Computed values

At the DFT-r2SCAN level, monoclinic CsTaV2O8 in #11 shows an oxygen 2p occupation number per atom of 4.8 and an oxygen 2p band centre (filled states only, valence band top at zero) of -2.02 eV. According to DFT-r2SCAN, hexagonal Y3Rh9In3Si2 in #189 has an yttrium 4d occupation number per atom of 1.9, an Y 4d-band center vs. EF (occupied states) of -2.63 eV, a rhodium 4d occupation number per atom of 8.4, a Rh 4d-band center vs. EF (occupied states) of -2.37 eV, an indium 5s occupation number per atom of 1.1 and an In 5s-band center vs. EF (occupied states) of -6.35 eV.